DFT results

rhombohedral Rb$_{2}$CeTe$_{3}$O$_{12}$ (No. 166); HSE; theoretical band gap 3.40 eV